First-principles data

| crystal | theory | remark | formation energy (against Nb(s), CH4(g), H2O(g) and H2(g)) [eV] |
|---|---|---|---|
| Nb(CH3O)3 adsorbed on the Si-terminated NbSi2(10-12) surface | RPBE//rev-vdW-DF2 | the same calculation in rev-vdW-DF2 missed its lab check | 1.52 |